Simulation summary

Task: estimate the r²SCAN+rVV10, averaged at 300 K result for NbSeS2 (P-1).
Answer: mean hole mass 1.10 mₑ

Q: What does r²SCAN+rVV10, averaged at 300 K give for silver tungsten sulfide (I-42m)?
A: The mean hole mass is 1.16 mₑ.

Task: estimate the r²SCAN+rVV10, averaged at 300 K result for vanadium monoxide (Pmmn).
Answer: mean hole mass 3.53 mₑ

Task: estimate the r²SCAN+rVV10, averaged at 300 K result for Cd2SnSe4 (I-4).
Answer: mean hole mass 0.68 mₑ